We ran r²SCAN on an O atom (bonded to 2 Ga and 1 Zn; 2.49 Å from the defect) at interstitial H (charge -1; as a hydroxyl; nearest metals Ga at 2.4 Å, Ga at 2.5 Å, Ga at 2.9 Å, Ga at 3.0 Å and Ga at 3.2 Å) in amorphous GaZnO_x (Ga/Zn = 5/1) (remark: such values missed their lab check; a learned potential made the glass; metals trap two of the electrons; includes a lasting rearrangement of the glass) and found that its quadrupole coupling C_Q of ¹⁷O is 4.53 MHz and its field-gradient asymmetry η is 0.77. We ran r²SCAN on an O atom (bonded to 1 In, 2 Ga and 1 Zn; 3.35 Å from the defect) at an O vacancy holding two H (charge +2; as one H on metal and a hydroxyl; the missing O was bonded to 2 In, 1 Ga and 1 Zn; nearest metals Zn at 2.0 Å, In at 2.2 Å, In at 2.3 Å, Ga at 2.5 Å and In at 3.4 Å) in amorphous In-Ga-Zn-O (In:Ga:Zn = 1:2:1) (remark: such values missed their lab check; a learned potential made the glass) and found that its quadrupole coupling C_Q of ¹⁷O is -2.14 MHz and its field-gradient asymmetry η is 0.75. We ran HSE06 on r²SCAN geometries on an O atom (bonded to 2 In and 2 Zn; 3.65 Å from the defect) at interstitial H (charge +1; as a hydroxyl; nearest metals Zn at 2.3 Å, Zn at 2.4 Å, Zn at 2.6 Å, In at 2.8 Å and Zn at 3.0 Å) in amorphous In-Ga-Zn-O (In:Ga:Zn = 5:1:3) (remark: such values missed their lab check; a learned potential made the glass) and found that its quadrupole coupling C_Q of ¹⁷O is 4.59 MHz. When an O atom (bonded to 4 In; 3.87 Å from the defect) at interstitial H (charge +1; as a hydroxyl; nearest metals In at 2.6 Å, In at 2.6 Å, In at 2.8 Å, Ga at 2.8 Å and Ga at 3.0 Å) in amorphous In-Ga oxide (In:Ga = 2:1) is calculated with HSE06 on r²SCAN geometries (remark: such values missed their lab check; a learned potential made the glass), the quadrupole coupling C_Q of ¹⁷O is 1.62 MHz. We ran HSE06 on r²SCAN geometries on an O atom (bonded to 4 In at 2.12 to 2.20 Å) in amorphous In-Ga-Zn-O (In:Ga:Zn = 10:1:1) (quenched sample no. 7, free of defects) (remark: such values missed their lab check; a learned potential made the glass; the sign means little, as η is near 1) and found that its quadrupole coupling C_Q of ¹⁷O is 1.65 MHz. When an O atom (bonded to 1 In and 3 Zn; 2.72 Å from the defect) at interstitial H (charge +1; as a hydroxyl; nearest metals Zn at 2.4 Å, Zn at 2.4 Å, Zn at 2.5 Å, Zn at 2.6 Å and In at 2.6 Å) in amorphous InZnO_x (In/Zn = 1/2) is calculated with r²SCAN (remark: such values missed their lab check; a learned potential made the glass), the quadrupole coupling C_Q of ¹⁷O is -1.86 MHz and the field-gradient asymmetry η is 0.19. We ran r²SCAN on an O atom (bonded to 1 Ga and 2 Zn; 2.82 Å from the defect) at an O vacancy holding two H (charge 0; as two H on metals; the missing O was bonded to 2 Ga and 1 Zn; nearest metals Ga at 1.7 Å, Ga at 2.9 Å, Ga at 3.1 Å, Zn at 3.6 Å and Ga at 3.7 Å) in amorphous GaZnO_x (Ga/Zn = 1/1) (remark: such values missed their lab check; a learned potential made the glass; includes a lasting rearrangement of the glass) and found that its quadrupole coupling C_Q of ¹⁷O is 5.26 MHz and its field-gradient asymmetry η is 0.36. We ran r²SCAN on an O atom (bonded to 2 Ga and 1 Zn; to 3 Ga without the defect; 1.75 Å from the defect) at an O vacancy (charge +2; the missing O was bonded to 2 Ga and 1 Zn; nearest metals Zn at 1.9 Å, Ga at 2.5 Å, Ga at 2.8 Å, Ga at 2.8 Å and Ga at 3.2 Å) in amorphous GaZnO_x (Ga/Zn = 2/1) (remark: such values missed their lab check; a learned potential made the glass) and found that its quadrupole coupling C_Q of ¹⁷O is 5.67 MHz and its field-gradient asymmetry η is 0.36. We ran r²SCAN on an O atom (bonded to 3 Ga; 2.41 Å from the defect) at an O vacancy holding one H (charge -1; as H on metal; the missing O was bonded to 3 Ga; nearest metals Ga at 1.6 Å, Ga at 1.8 Å, Ga at 2.5 Å, Ga at 3.4 Å and Ga at 3.6 Å) in amorphous In-Ga oxide (In:Ga = 1:5) (remark: such values missed their lab check; a learned potential made the glass; metals trap two of the electrons, and in HSE06 such forms are almost never as stable as charge +1) and found that its quadrupole coupling C_Q of ¹⁷O is 5.60 MHz and its field-gradient asymmetry η is 0.51. We ran r²SCAN on an O atom (of a hydroxyl; neighbours Ga at 1.85 Å (which has 4 O), In at 2.35 Å (6 O), In at 2.49 Å (6 O); H at 1.013 Å; 1.01 Å from the defect) at interstitial H (charge +1; as a hydroxyl; nearest metals Ga at 2.4 Å, In at 2.8 Å, Ga at 2.8 Å, In at 3.0 Å and Ga at 3.1 Å) in amorphous In-Ga oxide (In:Ga = 1:2) (remark: such values missed their lab check; a learned potential made the glass) and found that its quadrupole coupling C_Q of ¹⁷O is -4.54 MHz and its field-gradient asymmetry η is 0.45. When an O atom (neighbours In at 2.17 Å (which has 6 O), In at 2.18 Å (4 O), In at 2.21 Å (6 O), In at 2.25 Å (5 O); 2.41 Å from the defect) at an O vacancy (charge 0; the missing O was bonded to 4 In; nearest metals In at 1.9 Å, In at 1.9 Å, In at 2.3 Å, In at 2.4 Å and In at 3.8 Å) in amorphous InZnO_x (In/Zn = 5/1) is calculated with LAK on r²SCAN geometries (remark: such values missed their lab check; a learned potential made the glass; it may ionize in a larger cell), the quadrupole coupling C_Q of ¹⁷O is 1.63 MHz and the field-gradient asymmetry η is 0.50. When an O atom (bonded to 3 Ga; to 4 Ga without the defect; 2.85 Å from the defect) at an O vacancy holding two H (charge +2; as one H on metal and a hydroxyl; the missing O was bonded to 3 Ga; nearest metals Ga at 1.8 Å, Ga at 1.8 Å, Ga at 2.3 Å, Ga at 2.9 Å and Ga at 3.3 Å) in a-Ga$_2$O$_3$ is calculated with r²SCAN (remark: such values missed their lab check; a learned potential made the glass; the sign means little, as η is near 1), the quadrupole coupling C_Q of ¹⁷O is -4.34 MHz and the field-gradient asymmetry η is 0.95. When an O atom (bonded to 2 In and 2 Zn; 3.15 Å from the defect) at an O vacancy (charge 0; the missing O was bonded to 3 In; nearest metals In at 1.3 Å, In at 1.7 Å, In at 3.4 Å, Zn at 3.5 Å and In at 3.5 Å) in amorphous In-Zn oxide (In:Zn = 2:1) is calculated with HSE06 on r²SCAN geometries (remark: such values missed their lab check; a learned potential made the glass; the structure isn't a minimum in HSE06; it may ionize in a larger cell; includes a lasting rearrangement of the glass), the quadrupole coupling C_Q of ¹⁷O is 2.45 MHz. When an O atom (bonded to 3 In and 1 Ga; 2.94 Å from the defect) at interstitial H (charge -1; as H on metal; nearest metals In at 1.8 Å, Ga at 2.5 Å, Zn at 2.7 Å, In at 3.0 Å and Ga at 3.1 Å) in amorphous In-Ga-Zn-O (In:Ga:Zn = 3:2:1) is calculated with LAK on r²SCAN geometries (remark: such values missed their lab check; a learned potential made the glass; usually not the lowest form at this charge), the quadrupole coupling C_Q of ¹⁷O is 1.04 MHz. When an O atom (bonded to 2 In and 1 Ga; 3.22 Å from the defect) at an O vacancy holding two H (charge 0; as two H on metals; the missing O was bonded to 2 In and 1 Zn; nearest metals Zn at 2.0 Å, In at 2.1 Å, Zn at 2.9 Å, In at 3.1 Å and Zn at 3.4 Å) in amorphous In-Ga-Zn-O (In:Ga:Zn = 2:1:2) is calculated with r²SCAN (remark: such values missed their lab check; a learned potential made the glass; includes a lasting rearrangement of the glass), the quadrupole coupling C_Q of ¹⁷O is 5.96 MHz and the field-gradient asymmetry η is 0.49. When an O atom (bonded to 1 In and 3 Ga; 3.88 Å from the defect) at an O vacancy (charge 0; the missing O was bonded to 1 In and 2 Ga; nearest metals Ga at 1.6 Å, In at 1.7 Å, Ga at 2.2 Å, Zn at 2.9 Å and In at 3.1 Å) in amorphous In-Ga-Zn-O (In:Ga:Zn = 2:3:1) is calculated with HSE06 on r²SCAN geometries (remark: such values missed their lab check; a learned potential made the glass), the quadrupole coupling C_Q of ¹⁷O is -1.83 MHz. We ran r²SCAN on an O atom (bonded to 2 In and 1 Ga; 2.24 Å from the defect) at an O vacancy (charge +2; the missing O was bonded to 1 In and 2 Ga; nearest metals In at 2.2 Å, Ga at 2.4 Å, Ga at 2.8 Å, In at 2.9 Å and In at 3.4 Å) in amorphous In-Ga oxide (In:Ga = 1:1) (remark: such values missed their lab check; a learned potential made the glass; includes a lasting rearrangement of the glass) and found that its quadrupole coupling C_Q of ¹⁷O is 4.35 MHz and its field-gradient asymmetry η is 0.53. When an O atom (bonded to 3 In and 1 Zn; 2.62 Å from the defect) at an O vacancy with one H 2.0 Å away (charge -1; as H on metal; the missing O was bonded to 3 In and 1 Zn; the metals nearest to the vacant site are Zn at 1.5 Å, In at 2.0 Å, In at 2.3 Å, In at 2.8 Å and In at 3.0 Å) in amorphous InZnO_x (In/Zn = 1/1) is calculated with r²SCAN (remark: such values missed their lab check; a learned potential made the glass; it may ionize in a larger cell; metals trap two of the electrons, and in HSE06 such forms are almost never as stable as charge +1), the quadrupole coupling C_Q of ¹⁷O is -2.32 MHz and the field-gradient asymmetry η is 0.80. We ran HSE06 on r²SCAN geometries on an O atom (bonded to 1 Ga and 2 Zn; 3.50 Å from the defect) at an O vacancy (charge 0; the missing O was bonded to 2 Ga and 1 Zn; nearest metals Ga at 1.5 Å, Ga at 1.6 Å, Zn at 1.9 Å, Ga at 3.5 Å and Zn at 3.5 Å) in amorphous In-Ga-Zn oxide (In:Ga:Zn = 1:3:2) (remark: such values missed their lab check; a learned potential made the glass) and found that its quadrupole coupling C_Q of ¹⁷O is 4.37 MHz. When an O atom (bonded to 3 In and 1 Ga; 3.56 Å from the defect) at an O vacancy (charge 0; the missing O was bonded to 3 In and 1 Ga; nearest metals Ga at 1.6 Å, In at 2.0 Å, In at 2.3 Å, In at 2.7 Å and Ga at 3.4 Å) in amorphous InGaO_x (In/Ga = 3/1) is calculated with LAK on r²SCAN geometries (remark: such values missed their lab check; a learned potential made the glass; it may ionize in a larger cell), the quadrupole coupling C_Q of ¹⁷O is 2.43 MHz. We ran LAK on r²SCAN geometries on an O atom (bonded to 3 Ga; 3.81 Å from the defect) at an O vacancy (charge 0; the missing O was bonded to 2 Ga and 1 Zn; nearest metals Zn at 1.5 Å, Ga at 1.9 Å, Ga at 2.4 Å, Ga at 2.9 Å and Zn at 3.2 Å) in amorphous GaZnO_x (Ga/Zn = 1/2) (remark: such values missed their lab check; a learned potential made the glass; includes a lasting rearrangement of the glass) and found that its quadrupole coupling C_Q of ¹⁷O is 4.12 MHz. We ran HSE06 on r²SCAN geometries on an O atom (bonded to 4 In; 3.10 Å from the defect) at an O vacancy holding two H (charge +2; as one H on metal and a hydroxyl; the missing O was bonded to 4 In; nearest metals In at 2.1 Å, In at 2.1 Å, In at 2.4 Å, In at 2.6 Å and In at 3.5 Å) in a-In$_2$O$_3$ (remark: such values missed their lab check; a learned potential made the glass; the sign means little, as η is near 1) and found that its quadrupole coupling C_Q of ¹⁷O is -1.31 MHz. When an O atom (bonded to 1 Ga and 2 Zn at 1.79 to 1.90 Å) in amorphous GaZnO_x (Ga/Zn = 1/5) (quenched sample no. 4, free of defects) is calculated with r²SCAN (remark: such values missed their lab check; a learned potential made the glass), the quadrupole coupling C_Q of ¹⁷O is 5.15 MHz and the field-gradient asymmetry η is 0.57. We ran r²SCAN on an O atom (bonded to 4 Zn; 3.09 Å from the defect) at an O vacancy with one H 3.7 Å away (charge -1; as H on metal; the missing O was bonded to 4 Zn; the metals nearest to the vacant site are Zn at 1.3 Å, Zn at 1.7 Å, Zn at 1.7 Å, Zn at 2.8 Å and In at 3.3 Å) in amorphous In-Zn oxide (In:Zn = 1:3) (remark: such values missed their lab check; a learned potential made the glass; it may ionize in a larger cell; metals trap two of the electrons, and in HSE06 such forms are almost never as stable as charge +1; includes a lasting rearrangement of the glass) and found that its quadrupole coupling C_Q of ¹⁷O is 2.05 MHz and its field-gradient asymmetry η is 0.74. When an O atom (neighbours Zn at 1.99 Å (which has 4 O), Zn at 2.02 Å (4 O), Zn at 2.02 Å (4 O), In at 2.21 Å (5 O); 2.44 Å from the defect) at an O vacancy (charge +2; the missing O was bonded to 2 In and 2 Zn; nearest metals Zn at 2.0 Å, In at 2.4 Å, Zn at 2.6 Å, In at 2.9 Å and Zn at 3.3 Å) in amorphous InZnO_x (In/Zn = 1/5) is calculated with LAK on r²SCAN geometries (remark: such values missed their lab check; a learned potential made the glass; the sign means little, as η is near 1), the quadrupole coupling C_Q of ¹⁷O is -3.38 MHz and the field-gradient asymmetry η is 0.98. When an O atom (bonded to 1 In, 1 Ga and 1 Zn; to 2 In, 1 Ga and 1 Zn without the defect; 3.11 Å from the defect) at two interstitial H from a split H2 (charge 0; as one H on metal and a hydroxyl; the metals nearest to either H are In at 1.7 Å, Zn at 2.4 Å, Zn at 2.4 Å, In at 2.8 Å and Zn at 3.4 Å) in low-density non-crystalline InGaZnO$_4$ (mass density 4.75 g/cm³) is calculated with r²SCAN (remark: such values missed their lab check; a learned potential made the glass; the structure isn't a minimum in HSE06), the quadrupole coupling C_Q of ¹⁷O is -3.54 MHz and the field-gradient asymmetry η is 0.83. We ran HSE06 on r²SCAN geometries on an O atom (bonded to 2 In and 2 Ga; 3.23 Å from the defect) at an O vacancy (charge +2; the missing O was bonded to 2 In and 1 Ga; nearest metals Ga at 1.8 Å, In at 2.0 Å, In at 2.5 Å, In at 3.4 Å and Zn at 3.5 Å) in amorphous In-Ga-Zn-O (In:Ga:Zn = 3:1:1) (remark: such values missed their lab check; a learned potential made the glass; includes a lasting rearrangement of the glass) and found that its quadrupole coupling C_Q of ¹⁷O is 4.13 MHz. When an O atom (bonded to 2 In and 2 Zn; 2.66 Å from the defect) at an O vacancy holding one H (charge -1; as H on metal; the missing O was bonded to 2 In and 2 Zn; nearest metals Zn at 1.8 Å, Zn at 1.9 Å, In at 2.4 Å, In at 3.1 Å and Zn at 3.5 Å) in amorphous In-Ga-Zn-O (In:Ga:Zn = 2:1:3) is calculated with LAK on r²SCAN geometries (remark: such values missed their lab check; a learned potential made the glass; the structure isn't a minimum in HSE06; it may ionize in a larger cell; metals trap two of the electrons, and in HSE06 such forms are almost never as stable as charge +1), the quadrupole coupling C_Q of ¹⁷O is -1.58 MHz.